crystal  symmetry  case  method  result
Cs3TaO8  I-42m, tetragonal  +3% equibiaxial strain in (110), other strain components zero  r2SCAN  nearest-neighbor distance averaged over all atoms 1.937 Å; smallest first-neighbour distance of tantalum 2.014 Å; first-shell Ta bond distance (max.) 2.070 Å
InAlO3  R3, rhombohedral  +2.25% equibiaxial strain in (0001), other strain components zero  PBEsol  nearest-neighbor distance averaged over all atoms 1.989 Å; smallest first-neighbour distance of oxygen 1.942 Å; first-shell O bond distance (max.) 2.213 Å
Li2SrTa2Se7  I4/mmm, tetragonal  fixed Li2SrTa2S7 cell  PBE  nearest-neighbor distance averaged over all atoms 2.553 Å; average first-shell bond length around the Se site 2.476 Å
antiperovskite Cr3GaN  -  [111] axis strained by +3%, remaining dimensions unchanged  PBE  nearest-neighbor distance averaged over all atoms 2.085 Å; smallest first-neighbour distance of chromium 1.930 Å; first-shell Cr bond distance (max.) 1.930 Å
MnP-type NiSi  Pnma, orthorhombic  +2.25% [010]/[100] shear strain  LDA  nearest-neighbor distance averaged over all atoms 2.242 Å; smallest first-neighbour distance of silicon 2.242 Å; first-shell Si bond distance (max.) 2.668 Å
NbMo3S7Se  Pm, monoclinic  +3% equibiaxial strain in (001), other strain components zero  r²SCAN+D3(BJ)  nearest-neighbor distance averaged over all atoms 2.441 Å; smallest first-neighbour distance of molybdenum 2.423 Å; first-shell Mo bond distance (max.) 2.558 Å
ScAlO3  R3c  on the lattice of GaAlO3  PBEsol  nearest-neighbor distance averaged over all atoms 1.866 Å; avg. NN distance at the Sc site (6 neighbors) 2.087 Å
ScAlN2  P3m1, trigonal  fixed InAlN2 cell  PBE  nearest-neighbor distance averaged over all atoms 1.990 Å; avg. NN distance at the Sc site (4 neighbors) 2.108 Å
Ga3AlIn2N6  P31m  +3% uniaxial strain along [1-100], other dimensions held  r2SCAN  nearest-neighbor distance averaged over all atoms 1.964 Å; smallest first-neighbour distance of gallium 1.950 Å; first-shell Ga bond distance (max.) 2.031 Å
In2PSb  R3m, rhombohedral  fixed In2AsSb cell  PBEsol  nearest-neighbor distance averaged over all atoms 2.659 Å; avg. NN distance at the P site (4 neighbors) 2.658 Å
LaFeO3  Pnma, orthorhombic  +2.25% equibiaxial strain in (010), other strain components zero  PBEsol  nearest-neighbor distance averaged over all atoms 2.061 Å; smallest first-neighbour distance of iron 1.940 Å; first-shell Fe bond distance (max.) 1.985 Å
HfV2Si3  Cmmm, orthorhombic  fixed HfTi2Si3 cell  PBEsol  nearest-neighbor distance averaged over all atoms 2.606 Å; avg. NN distance at the V site (12 neighbors) 2.733 Å
CdZn2S3  P3m1, trigonal  fixed MgZn2S3 cell  PBEsol  nearest-neighbor distance averaged over all atoms 2.322 Å; avg. NN distance at the Cd site (4 neighbors) 2.457 Å
HfZnO3  R32, rhombohedral  [0001] axis strained by +2.25%, remaining dimensions unchanged  PBEsol  nearest-neighbor distance averaged over all atoms 2.028 Å; smallest first-neighbour distance of hafnium 2.035 Å; first-shell Hf bond distance (max.) 2.173 Å
CuIn5S4Se4  Cmm2, orthorhombic  [010] axis strained by -4.5%, remaining dimensions unchanged  r2SCAN  nearest-neighbor distance averaged over all atoms 2.451 Å; smallest first-neighbour distance of indium 2.443 Å; first-shell In bond distance (max.) 2.632 Å
GeBi4Te7  P-3m1, trigonal  +2.25% [11-20]/[1-100] shear strain  rev-vdW-DF2  nearest-neighbor distance averaged over all atoms 3.070 Å; smallest first-neighbour distance of germanium 3.007 Å; first-shell Ge bond distance (max.) 3.042 Å
NbOBrI  -  freestanding sheet, ε_biax = +3% in plane  PBE  nearest-neighbor distance averaged over all atoms 2.272 Å; thickness excluding van der Waals radii 4.519 Å
Sr2InVO6  P4/mmm, tetragonal  fixed Ba2InVO6 cell  r2SCAN  nearest-neighbor distance averaged over all atoms 2.134 Å; avg. NN distance at the Sr site (12 neighbors) 2.896 Å
CoNi3Si8  Pm-3m, cubic  +6.75% [001]/[110] shear strain  PBE  nearest-neighbor distance averaged over all atoms 2.303 Å; smallest first-neighbour distance of cobalt 2.287 Å; first-shell Co bond distance (max.) 2.362 Å
Ag2NiSn  P4/nmm, tetragonal  +3% equibiaxial strain in (110), other strain components zero  PBEsol  nearest-neighbor distance averaged over all atoms 2.738 Å; smallest first-neighbour distance of nickel 2.630 Å; first-shell Ni bond distance (max.) 3.025 Å
PbSnO2  -  freestanding sheet, ε_biax = +3.2% in plane  PBE  nearest-neighbor distance averaged over all atoms 2.239 Å; thickness excluding van der Waals radii 2.345 Å; smallest first-neighbour distance of lead 2.369 Å; first-shell Pb bond distance (max.) 2.405 Å
Rb2ClBr  P4/mmm, tetragonal  +3% equibiaxial strain in (001), other strain components zero  PBE  nearest-neighbor distance averaged over all atoms 3.604 Å; smallest first-neighbour distance of chlorine 3.586 Å; first-shell Cl bond distance (max.) 3.586 Å
Ti6GaBSb  P-6  +1% uniaxial strain along [0001], other dimensions held  PBE  nearest-neighbor distance averaged over all atoms 2.551 Å; smallest first-neighbour distance of gallium 2.745 Å; first-shell Ga bond distance (max.) 2.753 Å
Rb3NbS4  I-42m, tetragonal  fixed Rb3NbSe4 cell  PBE  nearest-neighbor distance averaged over all atoms 2.746 Å; average first-shell bond length around the S site 2.307 Å
AlVSe4  -  sheet  PBEsol  nearest-neighbor distance averaged over all atoms 2.477 Å; thickness excluding van der Waals radii 3.066 Å; unit-cell parameter a 3.332 Å; cell parameter along the b axis 6.098 Å; avg. NN distance at the Se site (3 neighbors) 2.498 Å
Ti  Fm-3m, cubic  +3% equibiaxial strain in (110), other strain components zero  PBE  nearest-neighbor distance averaged over all atoms 2.905 Å; smallest first-neighbour distance of titanium 2.905 Å; first-shell Ti bond distance (max.) 2.992 Å
Ga2AlP3  P3m1, trigonal  [0001] axis strained by +2%, remaining dimensions unchanged  PBEsol  nearest-neighbor distance averaged over all atoms 2.370 Å; smallest first-neighbour distance of aluminum 2.371 Å; first-shell Al bond distance (max.) 2.398 Å
SnZrF6  -  freestanding sheet, ε_biax = -1% in plane  PBE  nearest-neighbor distance averaged over all atoms 2.083 Å; thickness excluding van der Waals radii 4.488 Å; smallest first-neighbour distance of zirconium 2.053 Å; first-shell Zr bond distance (max.) 2.219 Å
TiMoSe4  -  freestanding sheet  PBEsol  nearest-neighbor distance averaged over all atoms 2.521 Å; thickness excluding van der Waals radii 3.309 Å; unit-cell parameter a 3.318 Å; cell parameter along the b axis 5.825 Å; avg. NN distance at the Ti site (6 neighbors) 2.541 Å
cadmium dolomite (MgCdC2O6)  -  -1.5% equibiaxial strain in (0001), other strain components zero  PBE  nearest-neighbor distance averaged over all atoms 1.476 Å; smallest first-neighbour distance of carbon 1.295 Å; first-shell C bond distance (max.) 1.295 Å
NaGaSSe  P3m1, trigonal  fixed AgGaSSe cell  PBE+D3(BJ)  nearest-neighbor distance averaged over all atoms 2.521 Å; average first-shell bond length around the Na site 2.639 Å
CSi5  I-4m2, tetragonal  +0.75% [100]/[001] shear strain  PBEsol  nearest-neighbor distance averaged over all atoms 2.158 Å; smallest first-neighbour distance of silicon 2.032 Å; first-shell Si bond distance (max.) 2.300 Å